{"formula": "OH⁻-mediated scission of the Si-O bond in Si(OH)3-OH, in water", "case": "with 2 extra explicit water molecules and 1 M etchant, via an associative route", "xc": "PBE0-D3(BJ)/SMD//B3LYP-D4", "remark": "this method missed its lab check; the change with temperature is unreliable", "log10 of the pseudo-first-order Eyring rate constant per bond in s⁻¹ at 80 °C and 1 mol/L etchant": 5.2}
{"formula": "amorphous HfO2 with 6.7 × 10¹⁴ OH groups/cm²", "case": "reaction O-ZrCl3* + H2O → O-ZrCl2(OH)* + HCl (co-reactant's ligand exchange; following O-H* + ZrCl4 → O-ZrCl3* + HCl; the grafted Zr is bonded to one O and one OH of the surface), A_cell = 1.19 nm²", "xc": "transition-state theory on HSE06-D3(BJ)//r2SCAN+rVV10", "remark": "r2SCAN+rVV10 missed its lab check on barriers; a higher saddle may lie on the way; one patch of a glass that a learned potential made; the barrier may be largely the molecule's release from another site; the products lie above the transition state; the saddle may be that of another motion", "log10 of the barrier-crossing rate in s⁻¹ per vacant site from the gas phase at 200 °C and 1 Torr": 3.0, "log10 of the barrier-crossing rate in s⁻¹ per vacant site from the gas phase at 300 °C and 1 Torr": 3.3, "log10 of the barrier-crossing rate in s⁻¹ per vacant site from the gas phase at 400 °C and 1 Torr": 3.5, "common logarithm of the rate coefficient in s⁻¹ for reaction from the adsorbed state at T = 100 °C": 1.8, "common logarithm of the rate coefficient in s⁻¹ for reaction from the adsorbed state at T = 200 °C": 4.7, "common logarithm of the rate coefficient in s⁻¹ for reaction from the adsorbed state at T = 300 °C": 6.6}